Computed values

Compound  Space group  Case  Functional  ρ_res [μΩ cm]  Residual electrical resistivity normalized by defect concentration [μΩ cm per % of sites]
Ir  Fm-3m  randomly placed Zn atoms on Ir sites, 12.0 per 100 lattice sites, atoms at rest, averaged over directions  PBEsol + Kubo-Greenwood  48.7  4.1
Mo  Im-3m  randomly placed Hf atoms on Mo sites, 3.0 defects per 100 lattice sites, static lattice, directionally averaged  PBEsol + Kubo-Greenwood  4.0  1.3